compound; case; method; remark; result
Ti(NH2)Br2* fragmentation step giving TiBr2* + NH2* on a TiN(100) slab with an N/Ti mixed termination; -; r2SCAN+rVV10//rev-vdW-DF2; the same calculation in rev-vdW-DF2 missed its lab check; activation energy from the adsorbed reactant 1.25 eV
rutile (TiO2); F substitutional on O, charge 0, spin 1/2, about Cs symmetry, nucleus: Ti with 5 O at 1.98 to 2.04 Å and 1 F at 2.08 Å, with the most spin; HSE06 hybrid DFT; "hardly checked against measurements for such a metal; much of the isotropic part may be the PAW potential's error; the orbital term is left out, and may be large"; "⁴⁷Ti principal hyperfine coupling constant (smallest in magnitude) 15.1 MHz; ⁴⁷Ti hyperfine matrix eigenvalue with the second-largest absolute value 25.0 MHz; largest-magnitude principal value of the ⁴⁷Ti hyperfine tensor 64.0 MHz; core-polarization contribution to the ⁴⁷Ti isotropic hyperfine coupling 52.0 MHz"